monoclinic BiInTe2 in C2/m by HSE06 → Debye temperature ΘD from the average sound velocity 120.8 K
CsCd4P2As in P4/mmm by PBEsol → Debye temperature ΘD from the average sound velocity 191.7 K
monoclinic AuKRbAs in P2_1/m by PBEsol → Debye temperature ΘD from the average sound velocity 144.0 K
rhombohedral LuKTe2 in R-3m by PBEsol → Debye temperature ΘD from the average sound velocity 187.3 K
tetragonal Sn2BeMgAs4 in I-4 by PBEsol → Debye temperature ΘD from the average sound velocity 281.2 K
LuCoH6 in R-3m by GAM → Debye temperature ΘD from the average sound velocity 423.9 K
Hf2NSe in R3m by PBEsol → Debye temperature ΘD from the average sound velocity 361.2 K
monoclinic AuAgS in P2_1/m by rVV10 → Debye temperature ΘD from the average sound velocity 132.8 K
rhombohedral RuNb4 in R-3m by PBEsol → Debye temperature ΘD from the average sound velocity 383.7 K [measured: Nb0.8Ru0.2 (alloy, Im-3m): Debye temperature = 330 K]
monoclinic InCdCo4Ge4 in C2/m by PET-OMat-S (machine-learned potential) → Debye temperature ΘD from the average sound velocity 267.8 K
rhombohedral Co2LaSi in R-3m by PBEsol → Debye temperature ΘD from the average sound velocity 291.3 K
Sc3SiTe2 in Immm by PBEsol → Debye temperature ΘD from the average sound velocity 341.9 K